Simulation summary

Crystal	Space group	Functional	Result
PuNi3-type YNi3	-	r2SCAN	dNN(Ni–Ni) 2.42 angstrom; dNN(Y–Ni) 2.83 angstrom
Ac1 Dy2 Te6 Tl3	#12	r2SCAN+rVV10	dNN(Dy–Te) 3.09 angstrom; dNN(Ac–Te) 3.28 angstrom; dNN(Tl–Te) 3.36 angstrom
Na3 P1 S3	#198	r2SCAN	dNN(P–S) 2.13 angstrom; dNN(Na–S) 2.81 angstrom
LiMnCrTi3(PO4)6	R3	r2SCAN+U	dNN(P–O) 1.50 angstrom; dNN(Ti–O) 1.88 angstrom; dNN(Cr–O) 1.92 angstrom; dNN(Mn–O) 2.20 angstrom; dNN(Li–O) 2.22 angstrom
Cu1 Pt2 Zn3	#164	r2SCAN	dNN(Cu–Zn) 2.58 angstrom; dNN(Pt–Zn) 2.58 angstrom
WRh2	Pnma	r2SCAN	dNN(W–Rh) 2.66 angstrom
Sr2NiRuO6	Fm-3m	r2SCAN+U	dNN(Ru–O) 1.91 angstrom; dNN(Ni–O) 2.01 angstrom; dNN(Sr–O) 2.77 angstrom
La2 P3 Pd6	#189	r2SCAN	dNN(Pd–P) 2.39 angstrom; dNN(La–Pd) 3.01 angstrom
Zr2TiNiPd3As4	Pm	r2SCAN	dNN(Ni–As) 2.40 angstrom; dNN(Pd–As) 2.46 angstrom; dNN(Ti–As) 2.52 angstrom; dNN(Zr–As) 2.71 angstrom
Rh2 Sc1 Sr1	#123	r2SCAN	dNN(Sc–Rh) 2.76 angstrom; dNN(Sr–Rh) 3.15 angstrom
Ag2 Ga8 Pd3	#10	r2SCAN	dNN(Pd–Ga) 2.53 angstrom; dNN(Ag–Ga) 2.57 angstrom; dNN(Ga–Ga) 2.58 angstrom
TlPtH2Cl8	C2/m	r2SCAN+rVV10	dNN(H–Cl) 1.35 angstrom; dNN(Pt–Cl) 2.32 angstrom; dNN(Tl–Cl) 2.81 angstrom
Li4CeO4	Cmcm	r2SCAN	dNN(Li–O) 1.88 angstrom; dNN(Ce–O) 2.13 angstrom
MnPt2Zn	I4/mmm	r2SCAN	dNN(Mn–Pt) 2.69 angstrom; dNN(Pt–Zn) 2.69 angstrom
Ac2 Cs2 O10 Ti3	#139	r2SCAN	dNN(Ti–O) 1.73 angstrom; dNN(Ac–O) 2.62 angstrom; dNN(Cs–O) 2.88 angstrom
RbTl2NpBr6	P21/c	r2SCAN+U	dNN(Np–Br) 2.90 angstrom; dNN(Tl–Br) 3.28 angstrom; dNN(Rb–Br) 3.34 angstrom